Computed values

compound, system, method, remark, result
O vacancy with 2 La in place of 2 Hf beside it near the interface of amorphous HfO2 on monolayer WSe2, 2.0 Å from interface 1 on the amorphous HfO₂ side, r2SCAN+rVV10, one site in one model; the defect moves or rebonds away from this site; includes a wider rearrangement of the stack; a lower structure may be missing; not checked against measurements, passivation reaction energy (negative if exothermic) exchanging atoms with double hcp La and hcp Hf (Fermi level at mid-gap of monolayer WSe2) 0.21 eV
"thermal ALD of TiSi₂ by sequential TiF₄, then SiH₄, then H₂ exposures on Si/Ti-terminated C54-type TiSi₂(131) (axes ordered a < b < c)", "doses: 10 Pa for 2 s then 100 Pa for 10 s then 100 Pa for 10 s, with 5 s purges", a mean-field microkinetic model on optB88-vdW//rev-vdW-DF2 (worse than guessing on published processes), "this model missed its lab check; some by-products' volatility is assumed; saturation is unsure, as dense layers rebuild the surface; no growth of TiSi2; that may be false, as this functional puts deposition too far uphill", net Si gain per ALD cycle at a substrate temperature of 100 °C 0.00 atoms/nm²; net Ti gain per ALD cycle at a substrate temperature of 100 °C 0.00 atoms/nm²; net Si gain per ALD cycle at a substrate temperature of 200 °C 0.00 atoms/nm²; net Ti gain per ALD cycle at a substrate temperature of 200 °C 0.00 atoms/nm²; net Si gain per ALD cycle at a substrate temperature of 300 °C 0.00 atoms/nm²; net Ti gain per ALD cycle at a substrate temperature of 300 °C 0.00 atoms/nm²
interstitial O near the interface of amorphous HfO2 on amorphous Al2O3, "0.3 Å into the amorphous Al2O3 from interface 2, bonded to 2 Al + 1 Hf at charge 0, bonded to 2 Al + 1 Hf at charge -2", r2SCAN meta-GGA, one site in one model; shallow levels aren't counted; includes a wider rearrangement of the stack; the defect moves or rebonds away from this site, stable charge state at the a-HfO₂ VBM 0.00 e; defect charge state with the Fermi level at the conduction band edge of amorphous HfO₂ -2 e
amorphous InZnO_x (In/Zn = 1/3), "Zn atom (bonded to 4 O; 2.75 Å from the defect) at interstitial H (charge -1; as H on metal; nearest metals In at 1.8 Å, Zn at 2.5 Å, Zn at 2.6 Å, Zn at 2.7 Å and Zn at 3.2 Å)", r2SCAN meta-GGA, "not checked against measurements; a learned potential made the glass; usually not the lowest form at this charge; without the cell's charged background, about 0.2 eV higher per unit of positive charge; with the core hole its sign may differ", initial-state ΔBE(Zn 1s) vs. the Zn mean in the defect-free film 0.35 eV; defect-induced initial-state shift in the Zn 1s binding energy of the same atom -0.01 eV
amorphous InGaZnO4 with 6.9 OH per nm², "band of the bend of OH bonded to Ga and In (the highest in wavenumber of 4 such; one mode per cell) at the reacting site before the step O-H* + O-AlCl2* → (O)2AlCl* + HCl (earlier: AlCl3 monomer binds at O-H and loses Cl as HCl), 1.2 nm² cell", DFT (PBEsol), "such values missed their lab check in r2SCAN+rVV10; one small patch, and a learned potential made the glass; other bonds also changed, which the equation doesn't show", harmonic vibrational wavenumber ν̃ 1088 cm⁻¹
bixbyite In₂O₃, "Mn_{In} center, indium site having 6 oxygen neighbours, mean distance 2.19 Å, excess of spin-up over spin-down worth 3 μB at charge +1 and 4 μB at charge 0, charge +1 relaxed to a metastable form", HSE06 hybrid DFT, -, donor level (0/+1) above Ev 1.52 eV; donor level (0/+1) below Ec 1.08 eV
"freestanding HfO₂ membrane with (010) faces and 6 cation layers, derived from the antipolar orthorhombic Pbca polymorph", "reference cell for hkl: 10.0 × 5.2 × 5.0 Å, adsorbate loading per face: 2 HF per 50 Å²", r2SCAN+rVV10, the same calculation in HSE06 missed its lab check; sensitive to the arrangement of H; the k-mesh can miss a band edge, E_vac − E_VBM(bulk) averaged over both surfaces 7.86 eV
[GeF₂(OH)]− in water, "trigonal pyramidal, S = 0", B3LYP-D4/C-PCM with 12 explicit outer waters, -, average Ge–F bond length 1.899 Å; Ge–O(H) bond length (avg.) 1.889 Å; H-bond count with outer waters (solute as donor) 1; total number of HBs accepted from the outer solvating waters 4
sapphire (Al₂O₃), "N_{O}–Zr_{Al} complex, charge +1, spin 1/2, about C1 symmetry, nucleus: O with 4 Al at 1.87 to 2.00 Å, 2.73 Å from the atom with the most spin", HSE06 hybrid DFT, -, atomic p spin population ρp (PAW sphere) 0.015 electrons
the reaction Rh(C2H4)2(acac)* → Rh(CH3C(O)CHC(CH2)O)(C2H4)2* + H* on Rh(211) precovered with 5.6 CH3 per nm², "1.78 nm² cell, acac: acetylacetonate", r2SCAN+rVV10//rev-vdW-DF2, the same calculation in rev-vdW-DF2 missed its lab check on clean surfaces' barriers; the slab's lower magnetic state isn't used; it binds differently on the clean surface, "coverage-induced shift of the transition-state energy from its clean-surface value, both relative to the gas phase 2.08 eV"
gaseous Pt(CO)3(py), name: tricarbonyl(pyridine)platinum, G0W0@ωB97X-D3(BJ)//ωB97X-D3(BJ), not checked against measurements, "electron binding energy of occupied level 1, numbered downward from the highest with degenerate levels taken together 8.1 eV; electron binding energy of occupied level 2, numbered downward from the highest with degenerate levels taken together 8.3 eV; electron binding energy of occupied level 3, numbered downward from the highest with degenerate levels taken together 10.0 eV; electron binding energy of occupied level 4, numbered downward from the highest with degenerate levels taken together 10.2 eV; electron binding energy of occupied level 5, numbered downward from the highest with degenerate levels taken together 11.1 eV; electron binding energy of occupied level 6, numbered downward from the highest with degenerate levels taken together 11.6 eV"
gaseous RuOBr4, name: tetrabromooxoruthenium, G0W0@ωB97X-D3(BJ)//ωB97X-D3(BJ), not checked against measurements, "electron binding energy of occupied level 1, numbered downward from the highest with degenerate levels taken together 9.6 eV; electron binding energy of occupied level 2, numbered downward from the highest with degenerate levels taken together 10.4 eV; electron binding energy of occupied level 3, numbered downward from the highest with degenerate levels taken together 10.5 eV; electron binding energy of occupied level 4, numbered downward from the highest with degenerate levels taken together 10.6 eV; electron binding energy of occupied level 5, numbered downward from the highest with degenerate levels taken together 11.1 eV; electron binding energy of occupied level 6, numbered downward from the highest with degenerate levels taken together 12.1 eV"